{"formula": "TaCo4Au", "sg": "F-43m, No. 216", "case": "spins ferromagnetic", "xc": "HSEsol", "remark": "doubtful", "net magnetic moment μ [μB per atom]": 1.06}
{"formula": "Nb2MoIrO8", "sg": "Imm2, No. 44", "xc": "LAK", "net magnetic moment μ [μB per atom]": 0.08}
{"formula": "Co4Al3Ge", "sg": "P4/mmm, No. 123", "case": "at 10 GPa", "xc": "hybrid DFT (HSE06)", "net magnetic moment μ [μB per atom]": 0.19}
{"formula": "Mo4CoRh", "sg": "F-43m, No. 216", "xc": "TPSS", "net magnetic moment μ [μB per atom]": 0.22}
{"formula": "MoSn2O6", "sg": "P42/mnm, No. 136", "xc": "hybrid DFT (HSE06)", "net magnetic moment μ [μB per atom]": 0.22}
{"formula": "TiTaCo4Ir2", "sg": "Pmm2", "xc": "DFT (r2SCAN)", "remark": "doubtful", "net magnetic moment μ [μB per atom]": 0.55}
{"formula": "Co4PdCu", "sg": "P-6", "xc": "DFT (PBEsol)", "net magnetic moment μ [μB per atom]": 1.18}
{"formula": "CaTiH5", "sg": "Imma, No. 74", "xc": "DFT (LDA)", "net magnetic moment μ [μB per atom]": 0.00}
{"formula": "Mn3Si", "sg": "Fm-3m", "xc": "DFT (PBEsol)", "remark": "doubtful", "net magnetic moment μ [μB per atom]": 0.27}
{"formula": "Ni", "case": "+1.5% uniaxial strain along [111]", "xc": "DFT (r2SCAN)", "net magnetic moment μ [μB per atom]": 0.72, "experiment": "unstrained Ni (fcc, Fm-3m): saturation moment per atom = 0.606 μB (0 K)"}
{"formula": "Mn2Fe3Ga4", "sg": "P-3m1, No. 164", "case": "at 12 GPa", "xc": "DFT (PBEsol)", "net magnetic moment μ [μB per atom]": 0.78}
{"formula": "CrNi2Al3", "sg": "P4/mmm", "case": "-1% biaxial strain in the (001) plane", "xc": "DFT (r2SCAN)", "remark": "not the ground state", "net magnetic moment μ [μB per atom]": 0.00}
{"formula": "ScCu2O4", "sg": "I41/a", "xc": "DFT (PBEsol)", "net magnetic moment μ [μB per atom]": 0.11}
{"formula": "Ta2CoAl4", "sg": "Cm, No. 8", "xc": "DFT (r2SCAN)", "net magnetic moment μ [μB per atom]": 0.22}
{"formula": "V4Pd3Pt", "sg": "Fmm2", "case": "on the lattice of Ti4Pd3Pt", "xc": "DFT (r2SCAN)", "net magnetic moment μ [μB per atom]": 0.84}
{"formula": "Mg7CuO8", "sg": "R-3m", "case": "at 15 GPa", "xc": "DFT (r2SCAN)", "net magnetic moment μ [μB per atom]": 0.06}
{"formula": "Fe6Pt5Ni", "sg": "Immm", "xc": "DFT (PBEsol)", "net magnetic moment μ [μB per atom]": 1.60}
{"formula": "Sc4Mn2Fe2Si3Ge", "sg": "Pm", "xc": "hybrid DFT (HSE06)", "net magnetic moment μ [μB per atom]": 1.09}
{"formula": "USn", "sg": "Pm-3m, No. 221", "xc": "rVV10", "net magnetic moment μ [μB per atom]": 1.67}
{"formula": "Sc2MnTeO8", "sg": "Cmmm, No. 65", "case": "spins alternating (010) planes", "xc": "DFT (r2SCAN)", "net magnetic moment μ [μB per atom]": 0.00}
{"formula": "W2CrTe4Se2", "sg": "P3m1, No. 156", "xc": "r²SCAN+rVV10", "net magnetic moment μ [μB per atom]": 0.23}
{"formula": "BiMnF6", "sg": "R-3, No. 148", "case": "on the lattice of BiRuF6", "xc": "hybrid DFT (HSE06)", "net magnetic moment μ [μB per atom]": 0.50}
{"formula": "CsVAs2O7", "sg": "C2, No. 5", "xc": "DFT (r2SCAN)", "net magnetic moment μ [μB per atom]": 0.18}
{"formula": "Co3CuAl4", "sg": "Pmmm, No. 47", "xc": "DFT (r2SCAN)", "net magnetic moment μ [μB per atom]": 0.27}
{"formula": "CrCoCuIn", "sg": "P4/nmm, No. 129", "xc": "DFT (PBEsol)", "net magnetic moment μ [μB per atom]": 0.85}
{"formula": "Fe6PtGe", "sg": "P4/mmm, No. 123", "xc": "DFT (r2SCAN)", "net magnetic moment μ [μB per atom]": 2.03}
{"formula": "Co5Pd2Ni5", "sg": "C2/m", "case": "-3% biaxial strain in the (010) plane", "xc": "SOGGA", "net magnetic moment μ [μB per atom]": 1.05}
{"formula": "MnPd5", "sg": "Amm2, No. 38", "case": "+1.5% uniaxial strain along [100], other dimensions held", "xc": "DFT (PBEsol)", "net magnetic moment μ [μB per atom]": 0.00}
{"formula": "Ca2OsBiO6", "sg": "R-3, No. 148", "xc": "hybrid DFT (HSE06)", "net magnetic moment μ [μB per atom]": 0.30}
{"formula": "NiTaF6", "sg": "C2/m, No. 12", "xc": "rev-vdW-DF2", "net magnetic moment μ [μB per atom]": 0.12}
{"formula": "USb2", "sg": "P4/nmm, No. 129", "case": "+1% uniaxial strain along [110]", "xc": "hybrid DFT (HSE06)", "net magnetic moment μ [μB per atom]": 0.00}
{"formula": "TiMn2Pt", "sg": "P4/mmm, No. 123", "case": "spins parallel", "xc": "vdW-DF-cx", "net magnetic moment μ [μB per atom]": 0.98}